Within MACE-MPA-0 (machine-learned potential), ScZrSnC (P6_3mc) is found to have an elastic constant C44 of 76.50 GPa, a Poisson's ratio (Hill average) of 0.238, a longitudinal speed of sound in a polycrystal of 5.990 km/s, a transverse speed of sound in a polycrystal of 3.511 km/s and an elastic Debye temperature of 442.2 K. NaZnSeH (R-3m) was studied in rev-vdW-DF2, where its volume equals 18.8 Å³ per atom. Within r²SCAN, K3TlF4 (Pm-3m) is found to have a hole mass (harmonic mean over directions) of 0.575 m_e and a highest zone-centre vibration of the computed cell of 182.0 cm⁻¹. Ba2V2Se2OF2 (I4/mmm) was studied in r²SCAN (remark: not the ground state), where its magnetic moment equals 0.67 μB per atom.